PBE gives a (0001) slab of akimotoite (MgO3Si) (4.6 Å film) a surface energy of 1.0 J m⁻².
PBE gives Al4Sr (100) (I4/mmm, No. 139) (8.9 Å film) (remark: doubtful) an average DOS within approximately ±0.2 eV of the Fermi level of 0.418 states/eV per atom.
PBE0@PBE gives a sheet of Al2Ga4Se5S a computed E_g of 3.7 eV.
PBEsol predicts that AlGaN4ScY (P2/m, No. 10) has a harmonic mean of the directional hole effective masses of 0.229 m_0.
PBEsol gives GaO3Sc (100) (C2/m, No. 12) (6.3 Å film) an average nearest-neighbor distance of 1.881 Å, a film thickness measured between the outermost atomic centers of 4.159 Å and a shortest interatomic contact of 1.834 Å.
PBE+D3(BJ) predicts that a 2D sheet of S3SeSn2 (Pmc21, No. 26) (2 layers) has a cleavage energy of 0.3 J m⁻².
LDA gives CdMgO8Sn2Zn2 (C2/m, No. 12) an electron effective mass of 0.19 m_0.
rev-vdW-DF2 predicts that AlN4Sc3 (11-20) (R-3m, No. 166) (7.8 Å film) has a computed direct gap E_g,dir of 0.259 eV.
r2SCAN+D3(BJ) predicts that Hf2S3Se3Ti (Cm, No. 8) has a computed E_g of 0.5 eV.
PBEsol predicts that BaSb2 (010) (C2/m, No. 12) (10.3 Å film) has an average DOS within approximately ±0.2 eV of the Fermi level of 0.585 states/eV per atom.
PET-OMat-S (machine-learned potential) predicts that half-Heusler CoSbTi (110) (F-43m, No. 216) (10.4 Å film) has a surface energy of 1.7 J m⁻².
r2SCAN predicts that substitutional tellurium on the phosphorus site in cementite-type PPd3 (1 in 8) has a unit-cell edge length a of 6.208 Å, a lattice parameter b of 7.447 Å, a length of lattice vector c of 5.219 Å, an average distance from the dopant site to its 8 nearest neighbors of 2.625 Å and a volume change per atom of 2.934 %.
r2SCAN gives BaCaO6Zr2 (Amm2, No. 38) an electron effective mass of 0.68 m_0.
PBE0 predicts that AlTaN2O (Cc) has a computed maximum gap around the Fermi energy of 5.014 eV and a computed ε(lowest unoccupied) − ε(highest occupied) of 5.014 eV.
HSE06 gives a neutral missing selenium atom (site 3 of 4) in Cd3SSe2 (Cm, No. 8) (36-atom cell) a computed maximum gap around the Fermi energy of 2.276 eV and a computed ε(lowest unoccupied) − ε(highest occupied) of 2.276 eV.
PBEsol+D3 gives a 2D sheet of As2Se3 (C2/m, No. 12) (1 layer) an electron affinity of 4.2 eV.